Simulation summary

formula  space group  system  functional  formation enthalpy [eV per atom]
Ti₁.₂₅Mn₃.₇₅Ge₃  P6₃/mcm  random-alloy phase  DFT (r2SCAN)  -0.32
Ta₀.₇₅Nb₀.₂₅  Im-3m  random-alloy phase  DFT (r2SCAN)  0.00
CuAlTe₀.₇₅Se₁.₂₅  I-42d  random-alloy phase  r²SCAN+rVV10  -0.59
LuV₀.₂₅Co₀.₇₅O₃  Pnma  random-alloy phase  r²SCAN+U  -2.75